Calculated properties

rhombohedral PbCdTe2 in No. 166; PBE (remark: doubtful: it includes the strain energy of another functional's geometry); heat of formation: -0.32 eV per atom
monoclinic ordered Ge0.5Si0.5O2 in No. 14; MS2 (remark: doubtful: it includes the strain energy of another functional's geometry); heat of formation: -2.29 eV per atom
monoclinic Hf3SnGe2Si2O16 in No. 5; PBEsol; heat of formation: -2.74 eV per atom
Rb2PtCl3Br3 in R3m; r²SCAN+D3(BJ) (remark: doubtful: it includes the strain energy of another functional's geometry); heat of formation: -1.44 eV per atom
trigonal SnSi5 in No. 156; PBE; heat of formation: 0.11 eV per atom
orthorhombic Cd3CoSe4 in No. 38; optB88-vdW (remark: doubtful: it includes the strain energy of another functional's geometry); heat of formation: -0.33 eV per atom
orthorhombic ZnGeO3 in No. 72; PBEsol (remark: doubtful: it includes the strain energy of another functional's geometry); heat of formation: -1.55 eV per atom
rhombohedral CaMg in No. 166; AM05; heat of formation: 0.05 eV per atom
monoclinic ordered W0.25Mo0.75Te1.5S0.5 in No. 6; r²SCAN (remark: doubtful: it includes the strain energy of another functional's geometry); heat of formation: -0.42 eV per atom
monoclinic Re3MoTe8 in No. 6; PBEsol (remark: doubtful: it includes the strain energy of another functional's geometry); heat of formation: -0.07 eV per atom
TiVSi4 in F222; PBE (remark: doubtful: it includes the strain energy of another functional's geometry); heat of formation: -0.49 eV per atom
rhombohedral Ti2CO in No. 166; PBEsol; heat of formation: -1.90 eV per atom
Al2MgO4 spinel in Fd-3m; PBE+D3; heat of formation: -3.08 eV per atom; vs experimental value: formation enthalpy = -2299.9 kJ/mol (spinel)
hexagonal TiWN2 in No. 187; PBE (remark: doubtful: it includes the strain energy of another functional's geometry); heat of formation: -1.05 eV per atom
LaPdPt4 in Cmmm; PBE (remark: doubtful: it includes the strain energy of another functional's geometry); heat of formation: -0.68 eV per atom
tetragonal ordered Hf0.5Zr0.5Si0.5Ge0.5O4 in No. 119; SevenNet-l3i5 (machine-learned potential); heat of formation: -2.84 eV per atom
orthorhombic Bi2Se3; PBE; heat of formation: -0.36 eV per atom; vs experimental value: Bi2Se3 (R-3m): formation enthalpy = -140.2 kJ/mol, or -0.2906 eV/atom (298 K)
Ta3WMo2 in Amm2; PBEsol; heat of formation: -0.09 eV per atom
orthorhombic IrPtSi2 in No. 31; PBEsol; heat of formation: -0.79 eV per atom
cubic NaBa2O6Cl in No. 225; r²SCAN (remark: doubtful: it includes the strain energy of another functional's geometry); heat of formation: -1.37 eV per atom
hexagonal Zr3Cu3PdSi2 in No. 189; LDA (remark: doubtful: it includes the strain energy of another functional's geometry); heat of formation: -0.63 eV per atom
thiospinel FeNi2S4; r²SCAN (remark: doubtful: it includes the strain energy of another functional's geometry); heat of formation: -0.41 eV per atom
trigonal ordered Hf0.5Zr0.5S0.75Se1.25 in No. 156; PBE+D3(BJ); heat of formation: -1.47 eV per atom
tetragonal SnO, sheet, number of layers: 1; PBEsol (remark: doubtful: it includes the strain energy of another functional's geometry); heat of formation: -1.23 eV per atom
monoclinic SnGe2N4 in No. 6; PBEsol; heat of formation: 0.04 eV per atom
rhombohedral Sn2SeO3 in No. 166; PBEsol; heat of formation: -1.24 eV per atom
monoclinic ordered YSc1.5Al0.5N3 in No. 8; PET-OMat-S (machine-learned potential); heat of formation: -1.67 eV per atom
BaLiAgGeSe4 in I-4; MACE-MPA-0 (machine-learned potential); heat of formation: -0.94 eV per atom
orthorhombic CuAg3O2 in No. 72; MACE-MPA-0 (machine-learned potential); heat of formation: -0.20 eV per atom
tetragonal PbSn4SeTe4 in No. 107; PET-MAD-S 1.6 (machine-learned potential); heat of formation: -0.34 eV per atom
monoclinic CrMoO6 in No. 11; rev-vdW-DF2; heat of formation: -1.87 eV per atom
rhombohedral ordered Ga0.5Al0.5P in No. 160; PET-MAD-S 1.6 (machine-learned potential); heat of formation: -0.63 eV per atom